{"formula": "a-InGaZnO4 obtained at a quenching rate of 3 K ps⁻¹", "case": "Ga atom (bonded to 4 O; 2.45 Å from the defect) at interstitial H (charge -1; as a hydroxyl; nearest metals Ga at 2.4 Å, Ga at 2.5 Å, Zn at 2.5 Å, Ga at 2.8 Å and In at 2.8 Å)", "xc": "LAK on r2SCAN geometries", "remark": "such values missed their lab check; a learned potential made the glass; the structure isn't a minimum in HSE06; metals trap two of the electrons, and in HSE06 such forms are almost never as stable as charge +1; includes a lasting rearrangement of the glass; the sign means little, as η is near 1", "⁷¹Ga quadrupole coupling constant (C_Q) [MHz]": 25.1}
{"formula": "amorphous SiO2 with 4.1 OH/nm²", "case": "butylsilane adsorbed, 1.45 nm² cell", "xc": "optB88-vdW//r2SCAN+rVV10", "remark": "not checked against measurements; one patch of a glass that a learned potential made; the slab has a lower form", "energy of molecular adsorption, with negative values meaning bound [eV]": -0.94}